Simulation summary

- Zr3MoZn2 (Cmmm): AM05 D(E) averaged from about 0.4 eV below to about 0.4 eV above EF 0.775 states/eV per atom
- Zr2FeSi2 (C2/m, no. 12): DFT-HSE06 D(E) averaged from about 0.2 eV below to about 0.2 eV above EF 0.321 states/eV per atom
- ScTaO4 (scandium orthotantalate) (Pmn21, no. 31), (100) surface, 7.8 Å thick: DFT (LDA) computed energy band gap 4.49 eV
- BaNb4O6 (P4/mmm, no. 123), point defect B_O (6-fold site), 1 out of 24: SevenNet-l3i5 (machine-learned potential) substitution energy 5.95 eV
- Ba5Mg4Ga (P4/mmm): PET-OMAD-S (machine-learned potential) min. optical phonon freq. at Γ (imag. as negative) 29.73 1/cm
- Fe4Ge, film with its surfaces parallel to the (110) planes, roughly 9 angstroms thick: DFT-HSE06 computed energy band gap 0.00 eV
- TiVIn (I4mm, no. 107): DFT-HSE06 D(E) averaged from about 0.4 eV below to about 0.4 eV above EF 0.275 states/eV per atom, near-EF spin polarization -52.92 %, shear modulus (VRH average) 76.35 GPa, Hill-averaged Young's modulus 184.9 GPa, largest on-site spin moment 2.196 μB, mixing enthalpy with respect to I4/mmm V2In and I4/mmm Ti2In -153.5 meV atom⁻¹
- SnGe5 (P3m1, no. 156): DFT-r2SCAN a-axis length 4.109 Å, c lattice constant 20.38 Å
- SrRuFeO6 (P312, no. 149), point defect Os_Fe, 1 out of 6: r2SCAN+rVV10 substitution energy 0.18 eV
- Na2CrF4 (P21/c, no. 14): HSEsol largest on-site spin moment 3.720 μB
- Ni3Bi2Te2 (C2/m, no. 12): PET-OMat-S (machine-learned potential) volume per atom 21.1 Å^3/atom
- ScTaFe4 (F-43m, no. 216), neutral point defect Ta_Sc, simulation box of 24 atoms: DFT-PBEsol D(E) averaged from about 0.4 eV below to about 0.4 eV above EF 1.041 states/eV per atom, near-EF spin polarization -12.33 %, total magnetization of the cell 23.63 μB, largest on-site spin moment 1.721 μB
- YTiVIr2 (F222, no. 22): vdW-DF3-opt2 D(E) averaged from about 0.4 eV below to about 0.4 eV above EF 0.773 states/eV per atom
- TiCl3 (titanium(III) chloride), two-dimensional crystal: PBEsol+SOC largest on-site spin moment 0.819 μB, largest magnitude of the atomic orbital moment μL 0.021 μB
- Ba2SH2 (P-3m1, no. 164): SOGGA11-X computed energy band gap 4.66 eV
- Sr2PdGa3 (P-6m2, no. 187), neutral point defect H_i, 24-atom supercell, referenced to the pure elements: DFT-PBEsol formation energy -0.28 eV
- LaSnO (P4/nmm, no. 129), (100) surface, 10.1 Å thick: DFT-r2SCAN (remark: doubtful) work function 2.79 eV
- Pd8Te7Cl (P-3m1), far pair: DFT-HSE06 D(E) averaged from about 0.4 eV below to about 0.4 eV above EF 0.410 states/eV per atom
- Hf3NbS8 (P-3m1, no. 164), neutral point defect S_i, simulation box of 36 atoms: rVV10 D(E) averaged from about 0.4 eV below to about 0.4 eV above EF 0.232 states/eV per atom
- BaSrInGaO5 (Cm, no. 8): MACE-MPA-0 (machine-learned potential) S-wave velocity of the polycrystalline material 2.794 km s⁻¹, θD from the mean sound velocity 369.9 K
- InGa4AlP6 (Pmm2, no. 25), point defect Si_Ga (site 2 of 4), 1 out of 8: AM05 (remark: doubtful: it includes the strain energy of another functional's geometry) substitution energy 1.29 eV
- Ir4Rh (C2/m, no. 12), point defect Ag_Rh, 1 out of 6: DFT-r2SCAN a-axis length 8.594 Å, cell length b 3.842 Å, c lattice constant 6.078 Å, ⟨dNN⟩ (dopant site, 12-fold coordination) 2.755 Å, change in average atomic volume 0.672 %
- Ba2In (Pnma, no. 62), (100) surface, 7.8 Å thick: DFT-r2SCAN mean nearest-neighbour distance 3.616 Å, film thickness t from the outermost nuclear positions 7.480 Å, min. internuclear distance 3.460 Å
- D023 MgAg3 (I4/mmm, no. 139): r2SCAN+rVV10 (remark: doubtful: it includes the strain energy of another functional's geometry) heat of formation -0.12 eV atom⁻¹